DFT results

compound  system  functional  remark  result
uncovered (111) face of platinum  Br atom (bonded to 3 Pt of the surface) of reacted HBr (split into Br (on Pt) and H (on Pt)), 0.94 nm⁻² coverage  PBEsol ΔSCF on r2SCAN+rVV10 geometries  other products may be lower  core-level Br 3d5/2 binding energy (from the Fermi level, calibrated to one measured line) 69.07 eV
hydroxylated α-Al2O3(1-102), with 4.1 terminal OH and 4.1 bridging OH per nm²  Br atom (bonded to Al of the surface; accepting an H bond from O) of reacted HBr (split into Br (on Al) and H (on O)), coverage 0.82 per nm²  HSE06 ΔSCF on r2SCAN+rVV10 geometries  its lab check passed, but had no case like this; other products may be lower  core-level Br 3d5/2 binding energy (from the vacuum level of the adsorbate-free surface, calibrated to one measured line) 73.70 eV
Ir(111), with a quarter layer of O in fcc hollows (2×2)  Br atom (in Br3Ti; bonded to Ti, and to Ir of the surface; one of 2 alike) of reacted TiBr4 (split into Br3Ti (on Ir and O) and Br (on Ir)), coverage 0.98 per nm²  RPBE ΔSCF on r2SCAN+rVV10 geometries  its lab check passed, but had no case like this; other products may be lower  core-level Br 3d5/2 binding energy (from the Fermi level, calibrated to one measured line) 68.28 eV
surface-hydroxylated m-ZrO$_2$(-111) (4.5 OH_br/nm²)  Br atom (bonded to H, and to Zr of the surface) of intact adsorbed HBr, 0.75 nm⁻² coverage  r2SCAN ΔSCF on r2SCAN+rVV10 geometries  its lab check passed, but had no case like this; at best metastable, as a reacted form is lower  core-level Br 3d5/2 binding energy (from the vacuum level of the adsorbate-free surface, calibrated to one measured line) 76.39 eV